Within ωB97X-D3(BJ), the transition state of the gas-phase oxidative addition RhCp + PH3 → RhH(PH2)Cp (triplet path, step 2 of 2) is found to have a P-H distance (bond that the reaction breaks) of 2.05 Å, a P-H Mayer bond order (bond that the reaction breaks) of 0.28, a Rh-P distance (bond that the reaction forms) of 2.21 Å, a Rh-P Mayer bond order (bond that the reaction forms) of 1.00, a Rh-H distance (bond that the reaction forms) of 1.59 Å and a Rh-H Mayer bond order (bond that the reaction forms) of 0.68.